{"formula": "amorphous InGaZnO4 of low density (5.53 g/cm³)", "case": "O atom (bonded to 3 In and 1 Ga; to 3 In without the defect; 3.04 Å from the defect) at an O vacancy holding one H (charge +1; as H on metal; the missing O was bonded to 3 Ga and 1 Zn; nearest metals Ga at 2.1 Å, Zn at 2.2 Å, Ga at 2.4 Å, Ga at 2.5 Å and Ga at 3.1 Å)", "xc": "LAK on r²SCAN geometries", "remark": "such values missed their lab check; a learned potential made the glass; the structure isn't a minimum in HSE06", "¹⁷O C_Q [MHz]": 2.19}